Q: What does RPBE//r2SCAN+rVV10 give for monolayer MoS2 with F_S substitutions at a density of 1.4 nm⁻² (surface area of 1.40 nm² per cell)?
A: The vacuum level offset between the modified and unmodified surfaces (modified minus unmodified), referenced to the bulk-like region of the slab is 0.07 eV.

Task: estimate the r2SCAN molecular dynamics result for the Si primary knock-on atom (PKA) in Si (space group Fd-3m) (single 22.6 eV recoil event, 4 Si nearest neighbours, 144-atom supercell at 0 K, initial velocity ~3° from [-3-1-1] and 57° from the vector to one of those neighbours, aimed to miss the Si atom 4.5 Å ahead by 0.2 Å).
Answer: elapsed time t at peak PE 89.1 fs, PKA displacement at the potential energy maximum 3.00 Å and minimum Si–Si distance reached in the cell 1.63 Å